Ni2TaGa [P63/mmc, hexagonal] by r²SCAN -> relative change in magnetic moment per unit volumetric strain, (dM/M)/(dV/V) 1.39, K 212 GPa
Cr3Mn3P2 [C2, monoclinic] by r²SCAN -> relative change in magnetic moment per unit volumetric strain, (dM/M)/(dV/V) 1.32, K 74.6 GPa
CoPd8 [I4/mmm, tetragonal] by r²SCAN -> relative change in magnetic moment per unit volumetric strain, (dM/M)/(dV/V) 0.43, K 181 GPa
Hf3Co2RhAl3 [P-62m] by r²SCAN -> relative change in magnetic moment per unit volumetric strain, (dM/M)/(dV/V) 3.10, K 152 GPa
Ba6MgGa [I4/mmm, tetragonal] by r²SCAN -> relative change in magnetic moment per unit volumetric strain, (dM/M)/(dV/V) 0.31, K 12.2 GPa
Ni4Cu [I4/m, tetragonal] by r²SCAN -> relative change in magnetic moment per unit volumetric strain, (dM/M)/(dV/V) 0.91, K 206 GPa
Ba2InSi [Amm2, orthorhombic] by r²SCAN -> relative change in magnetic moment per unit volumetric strain, (dM/M)/(dV/V) -0.85, K 28.6 GPa
HfVGa [P4/nmm, tetragonal] by r²SCAN -> relative change in magnetic moment per unit volumetric strain, (dM/M)/(dV/V) 5.07, K 130 GPa
Ba2LaTi2O7 [I4/mmm, tetragonal] by r²SCAN+U -> relative change in magnetic moment per unit volumetric strain, (dM/M)/(dV/V) 0.90, K 136 GPa
VCo2Pt6 [Fmmm] by r²SCAN -> relative change in magnetic moment per unit volumetric strain, (dM/M)/(dV/V) 1.05, K 239 GPa
Mn4AuS8 [F-43m, cubic] by r²SCAN -> relative change in magnetic moment per unit volumetric strain, (dM/M)/(dV/V) 0.77, K 65.8 GPa
NbWCr4 [F-43m, cubic] by r²SCAN -> relative change in magnetic moment per unit volumetric strain, (dM/M)/(dV/V) 5.52, K 267 GPa
V4ZnGeN2 [P-6m2] by r²SCAN -> relative change in magnetic moment per unit volumetric strain, (dM/M)/(dV/V) 6.32, K 134 GPa
Sc4Co2RhGa [R-3m, rhombohedral] by r²SCAN -> relative change in magnetic moment per unit volumetric strain, (dM/M)/(dV/V) 1.20, K 104 GPa
ZrTiMn11 [Cm, monoclinic] by r²SCAN -> relative change in magnetic moment per unit volumetric strain, (dM/M)/(dV/V) 0.93, K 72.6 GPa
Fe3Rh4Ga [P4/mmm, tetragonal] by r²SCAN -> relative change in magnetic moment per unit volumetric strain, (dM/M)/(dV/V) 0.28, K 215 GPa